Computed values

When the (100) surface of Nb2O2(Se2O5)(SeO3)2 (Pc) is calculated with r2SCAN+rVV10 (remark: may be polar), the surface energy is 1.15 J/m². We ran DFT-HSE06 on Li5GaGe2O8 (Cc) (elements: metals) and found that its energy of the cheapest swap of two unlike atoms is 0.94 eV. Measurements on LiZnAs (F-43m) find a band gap of 1.51 eV. When half-Heusler LiZnAs is calculated with DFT-HSE06, the theoretical band gap is 1.51 eV. We ran r2SCAN+D4 on SbB15Se16 (Cm) (no spin) and found that its density is 4.64 g/cm³. We ran r2SCAN+rVV10 on Na2Lu2B2TeO10 (P21/c) and found that its net magnetic moment is 0.00 μB per atom. We ran r2SCAN+rVV10 on the (01-12) surface of Hg2In2S (R-3m) and found that its surface energy is 0.51 J/m². We ran r2SCAN+rVV10 on the (21-30) surface of Zr5Sn3C (P63/mcm) and found that its surface energy is 1.77 J/m². We ran DFT-r2SCAN on hexagonal ErInO3 and found that its shear modulus is 66 GPa and its Young's modulus is 175 GPa. We ran the study of adsorption in HSE06 (starting from r2SCAN's structures) on the (011) surface of Ti4V3Mn5 (Amm2) (remark: on one of two sides that nearly tie) and found that its adsorption energy of H by HSE06 is -1.00 eV, its adsorption energy of OH by HSE06 is -1.997 eV and its adsorption energy of H less that of OH by HSE06 is 1.00 eV. When the (110) surface of Sr2MnSn2O8 (C2/m) is calculated with r2SCAN+rVV10, the surface energy is 1.23 J/m². When ordered Cs0.75Na0.25O2 (I-42m) is calculated with DFT-HSE06, the theoretical band gap is 2.49 eV. We ran DFT-r2SCAN on TaNb2W8 (C2/m) and found that its shear modulus is 125 GPa and its Young's modulus is 326 GPa. We ran DFT-r2SCAN on Sc7CrHf16N16 (Fmmm) and found that its volume is 13.9 Å³ per atom. We ran DFT-r2SCAN on V2Rh5Ge (Pbam) and found that its spin polarisation of the current, negative for the minority spin is 0.00 %, its lowest plasma frequency of any direction is 1.63 eV, its highest plasma frequency of any direction is 1.97 eV, its resistivity times mean free path is 24.0 10⁻¹⁶ Ω m², its resistivity times mean free path, along the best axis is 20.1 10⁻¹⁶ Ω m² and its resistivity times mean free path, along the worst axis is 28.0 10⁻¹⁶ Ω m². We ran RPBE on the (10-14) surface of CaSn(BO3)2 (R-3) (remark: relaxed again to a volume 8% larger than its try's) and found that its adsorption energy of CO by RPBE is -0.18 eV. When ZnHfN2 (Pna21) is calculated with DFT-HSE06, the theoretical band gap is 3.70 eV. We ran DFT-r2SCAN on HfZr3N4 (Pm-3m) and found that its net magnetic moment is 0.00 μB per atom. We ran r2SCAN+rVV10 on Pb15MnS48 (P1) (anion: S) and found that its energy of hydrolysis to H2S is 0.14 eV per H₂O. We ran r2SCAN+rVV10 on Zr2Zn3Al (R-3m) and found that its net magnetic moment is 0.00 μB per atom. We ran DFT-r2SCAN on TbAgPb (P63mc) (remark: 4f levels left out) and found that its theoretical band gap is 0.00 eV. In experiments on MnWO4 (P2/c), the density is 7.12 g/cm³ (huebnerite, natural mineral). When huebnerite MnWO4 is calculated with r2SCAN+U+rVV10, the density is 7.31 g/cm³ and the energy above competing phases is -100 meV/atom. We ran r2SCAN+U on Li3CrO4 (Pmn21) and found that its formation energy is -2.17 eV per atom. When the (10-1) surface of BaSiO3 (C2/c) is calculated with band alignment (HSE06, as a correction to r2SCAN), the barrier for electrons from GaN by HSE06 is 2.09 eV, the barrier for holes from GaN by HSE06 is 0.98 eV and the limiting barrier from GaN by HSE06 at the most stable face is 0.98 eV. We ran the study of a defect (r2SCAN, against HSE06's band edges) on Tl_Zn in ZnH2C4O4 (C2/c) and found that its defect's formation energy in mid-gap, under the growth that favours it is 1.77 eV. When the (110) surface of Ca2GeN2 (P42/mbc) is calculated with DFT-r2SCAN, the surface energy is 0.85 J/m². When Tl24Hg7SnBr40 (I-4m2) is calculated with HSEsol, the net magnetic moment is 0.00 μB per atom. When FeWO4 (P2/c) is measured, the density is 7.521 g/cm³ (ferberite). We ran DFT-HSE06 on ferberite (FeWO4) (P2/c) and found that its theoretical least direct gap is 2.36 eV, its density is 7.52 g/cm³ and its energy above competing phases is -67 meV/atom. We ran RPBE on Dy2Tm3S6 (C2/m) and found that its adsorption energy of N by RPBE is 0.44 eV. We ran DFT-r2SCAN on the (112) surface of WCo2B4 (Immm) and found that its adsorption energy of O by r2SCAN is -0.761 eV. We ran HSE06, as a correction to r2SCAN+rVV10 on the (102) surface of ordered ZnTe0.25Se0.5S0.25 (I-4) and found that its ionisation energy by HSE06 at the most stable face is 6.12 eV and its electron affinity by HSE06 is 3.70 eV. When MnCo3Ge2 (Pmma) is calculated with DFT-r2SCAN, the bulk modulus is 170 GPa. When AlS (R3m) is calculated with r2SCAN+rVV10, the density is 2.25 g/cm³, the energy above competing phases is 40 meV/atom and the cohesive energy is 4.42 eV/atom.